Calculated properties

## gas-phase dissociative electron attachment e⁻ + MeCN → CN + CH3⁻, parent molecule: acetonitrile
PBE0-D3(BJ)//ωB97X-D3(BJ) results
remark: not checked against measurements
Eth (thermochemical, 0 K): 5.48 eV

## the gas-phase dissociative ionization e⁻ + Ni(vtms)(CO)2 → Ni(CO)2⁺ + SiMe3(vinyl) + 2 e⁻, vtms: vinyltrimethylsilane
r²SCAN-D4//ωB97X-D3(BJ) results
remark: not checked against measurements; the double hybrid and the other functionals disagree
Eth (thermochemical, 0 K): 10.07 eV

## gas-phase dissociative electron attachment e⁻ + WF6(NMe3) → WF5(NMe3) + F⁻
ωB97M-V//ωB97X-D3(BJ) results
remark: not checked against measurements
Eth (thermochemical, 0 K): 0.32 eV

## the gas-phase dissociative electron attachment e⁻ + InCl2I → InCl2 + I⁻
B2GP-PLYP-D3(BJ)//ωB97X-D3(BJ) results
remark: not checked against measurements
Eth (thermochemical, 0 K): -0.27 eV

## gas-phase ion-pair formation e⁻ + ZnMe2(NH3) → ZnMe(NH3)⁺ + CH3⁻ + e⁻
r²SCAN-D4//ωB97X-D3(BJ) results
remark: not checked against measurements
Eth (thermochemical, 0 K): 8.13 eV

## Br-loss channel forming SiH2I⁻ in DEA to gaseous SiH2BrI
ωB97M-V//ωB97X-D3(BJ) results
remark: not checked against measurements
Eth (thermochemical, 0 K): 1.58 eV

## gas-phase dissociative electron attachment e⁻ + In(NEtMe)2 → In(NEtMe)⁻ + NEtMe
r²SCAN-D4//ωB97X-D3(BJ) results
remark: not checked against measurements
Eth (thermochemical, 0 K): 0.42 eV

## gas-phase ion-pair formation e⁻ + SiH(OEt)3 → SiH(OEt)2⁺ + OEt⁻ + e⁻
B2GP-PLYP-D3(BJ)//ωB97X-D3(BJ) results
remark: not checked against measurements
Eth (thermochemical, 0 K): 9.67 eV

## gas-phase dissociative electron attachment e⁻ + SiCpF → SiF⁻ + Cp
ωB97M-V//ωB97X-D3(BJ) results
remark: not checked against measurements
Eth (thermochemical, 0 K): 2.61 eV

## gas-phase ion-pair formation e⁻ + CH2tBu → CH3C(CH)(CH3)2⁺ (rearranged) + H⁻ + e⁻, parent molecule: neopentyl radical
PBE0-D3(BJ)//ωB97X-D3(BJ) results
remark: not checked against measurements
Eth (thermochemical, 0 K): 9.00 eV

## gas-phase ion-pair formation e⁻ + C6F12O → i-C3F7⁻ + CF3CF2CO⁺ + e⁻, parent molecule: perfluoro(2-methyl-3-pentanone)
ωB97M-V//ωB97X-D3(BJ) results
remark: not checked against measurements
Eth (thermochemical, 0 K): 9.18 eV

## gas-phase dissociative ionization e⁻ + InCl(OMe) → In(OMe)⁺ + Cl + 2 e⁻
CCSD(T)//ωB97X-D3(BJ) results
remark: not checked against measurements
Eth (thermochemical, 0 K): 10.30 eV

## dissociative electron attachment to gas-phase Ge(SiH3)3 producing Ge(SiH3)2⁻ and SiH3
r²SCAN-D4//ωB97X-D3(BJ) results
remark: not checked against measurements
Eth (thermochemical, 0 K): 0.25 eV

## gas-phase dissociative ionization e⁻ + CHCl=CHCl → CHClCH + Cl⁺ + 2 e⁻, parent molecule: (Z)-1,2-dichloroethylene
r²SCAN-D4//ωB97X-D3(BJ) results
Eth (thermochemical, 0 K): 16.93 eV

## e + Ru(CO)4(PH3) → CO + Ru(CO)3(PH3)+ + 2e (dissociative ionization, gas phase)
B2GP-PLYP-D3(BJ)//ωB97X-D3(BJ) results
remark: not checked against measurements
Eth (thermochemical, 0 K): 8.73 eV

## gas-phase dissociative ionization e⁻ + Ir(EtCp)(C2H4)2 → Ir(EtCp)(C2H4)⁺ + C2H4 + 2 e⁻
B2GP-PLYP-D3(BJ)//ωB97X-D3(BJ) results
remark: not checked against measurements
Eth (thermochemical, 0 K): 8.88 eV

## the gas-phase dissociative ionization e⁻ + TiF4(PH3) → TiF3(PH3) + F⁺ + 2 e⁻
ωB97M-V//ωB97X-D3(BJ) results
remark: not checked against measurements
Eth (thermochemical, 0 K): 22.76 eV

## gas-phase dissociative ionization e⁻ + RhCp(C2H4) → RhCp + C2H4⁺ + 2 e⁻
PBE0-D3(BJ)//ωB97X-D3(BJ) results
remark: not checked against measurements
Eth (thermochemical, 0 K): 12.06 eV

## production of OCH3⁻ plus CHF2 by dissociative attachment of a free electron to vapor-phase CHF2OCH3, parent molecule: difluoromethyl methyl ether
B2GP-PLYP-D3(BJ)//ωB97X-D3(BJ) results
remark: not checked against measurements
Eth (thermochemical, 0 K): 2.72 eV

## the gas-phase dissociative ionization e⁻ + InH2(NHtBu) → InH(NHtBu)⁺ + H + 2 e⁻
r²SCAN-D4//ωB97X-D3(BJ) results
remark: not checked against measurements
Eth (thermochemical, 0 K): 9.18 eV

## gas-phase dissociative ionization e⁻ + SnEt2Cl → SnEtCl⁺ + C2H5 + 2 e⁻
PBE0-D3(BJ)//ωB97X-D3(BJ) results
remark: not checked against measurements
Eth (thermochemical, 0 K): 9.24 eV

## dissociative electron ionisation of an isolated ClCN molecule giving neutral CCl, N⁺ and 2 outgoing electrons, parent molecule: cyanogen chloride
B2GP-PLYP-D3(BJ)//ωB97X-D3(BJ) results
remark: this method's mean absolute error is over its lab check's limit
Eth (thermochemical, 0 K): 22.41 eV

## gas-phase dissociative electron attachment e⁻ + Mo(cod)(CO)4 → Mo(cod)(CO)3⁻ + CO, cod: 1,5-cyclooctadiene
ωB97M-V//ωB97X-D3(BJ) results
remark: not checked against measurements
Eth (thermochemical, 0 K): 0.18 eV

## the gas-phase dissociative ionization e⁻ + BH3(py) → BH2(py) + H⁺ + 2 e⁻, py: pyridine
ωB97M-V//ωB97X-D3(BJ) results
remark: not checked against measurements
Eth (thermochemical, 0 K): 16.43 eV

## Br-atom loss on electron ionization of gaseous GaBr3 (products: GaBr2⁺ + Br + 2 e⁻)
r²SCAN-D4//ωB97X-D3(BJ) results
remark: not checked against measurements
Eth (thermochemical, 0 K): 11.41 eV

## the gas-phase dissociative ionization e⁻ + Zn(GeH3)Cl → ZnCl + GeH3⁺ + 2 e⁻
CCSD(T)//ωB97X-D3(BJ) results
remark: not checked against measurements
Eth (thermochemical, 0 K): 11.02 eV

## gas-phase dissociative electron attachment e⁻ + InMeEt → InMe + C2H5⁻
ωB97M-V//ωB97X-D3(BJ) results
remark: not checked against measurements
Eth (thermochemical, 0 K): 1.13 eV

## gas-phase dissociative attachment (e + AlF3(CO) → F + AlF2(CO)⁻, anion made up of weakly associated fragments)
r²SCAN-D4//ωB97X-D3(BJ) results
remark: not checked against measurements
Eth (thermochemical, 0 K): 5.23 eV

## gas-phase dissociative ionization e⁻ + AlH2(vinyl) → AlH(vinyl)⁺ + H + 2 e⁻
r²SCAN-D4//ωB97X-D3(BJ) results
remark: not checked against measurements
Eth (thermochemical, 0 K): 10.23 eV

## production of OH⁻ plus PH2 by dissociative attachment of a free electron to vapor-phase PH2(OH)
r²SCAN-D4//ωB97X-D3(BJ) results
remark: not checked against measurements
Eth (thermochemical, 0 K): 1.96 eV

## gas-phase DEA reaction SbO2Br + e⁻ → SbO2 + Br⁻
ωB97M-V//ωB97X-D3(BJ) results
remark: not checked against measurements
Eth (thermochemical, 0 K): -1.40 eV

## gas-phase ion-pair formation e⁻ + ZnMe(nBu) → Zn(nBu)⁺ + CH3⁻ + e⁻
CCSD(T)//ωB97X-D3(BJ) results
remark: not checked against measurements
Eth (thermochemical, 0 K): 9.83 eV